1. EuIrGa2 in #63: r²SCAN on-site magnetic moment m_Eu 6.72 μ_B, on-site magnetic moment m_Ir -0.08 μ_B
2. Ti5Si2Te in #140: r²SCAN mean ε2 over 800–2500 nm (interband only, no Drude term) 34
3. BaLaS2 in #166: r2SCAN+rVV10 atomic volume 28.3 Å^3/atom
4. Zr5Si3S in P63/mcm: r²SCAN Vzz at the Si nucleus 3.54 ×10²¹ V/m², asymmetry parameter of the electric field gradient at Si 0.39, Vzz at the S nucleus -2.90 ×10²¹ V/m², asymmetry parameter of the electric field gradient at S 0.00, magnitude of the S quadrupole coupling constant 4.87 MHz, maximum sulfur nuclear quadrupole resonance (NQR) frequency 2.44 MHz